According to DFT (r2SCAN), an O atom (bonded to 2 In and 1 Ga; 3.60 Å from the defect) at interstitial H (charge -1; as H on metal; nearest metals Zn at 1.7 Å, In at 2.1 Å, Zn at 2.9 Å, Ga at 3.0 Å and In at 3.2 Å) in a-InGaZnO4 (remark: not checked against measurements; a learned potential made the glass; usually not the lowest form at this charge; includes a lasting rearrangement of the glass; without the cell's charged background, about 0.2 eV higher per unit of positive charge; with the core hole its sign may differ) has an O 1s BE shift (initial state only) vs. mean O BE of the defect-free film of -0.07 eV and an O 1s binding energy shift in the initial-state approximation, relative to the same atom without the defect of 0.08 eV.

At the RPBE//r2SCAN+rVV10 level, initially bare Ir(111), after adsorbing 11.8 Cl per nm² (0.76 nm² cell) (remark: a rebuilt layer, which a real surface needn't reach; r2SCAN+rVV10 missed its lab check on level shifts) shows a work function Φ of 6.35 eV and a Φ(modified) − Φ(unmodified) of 0.99 eV.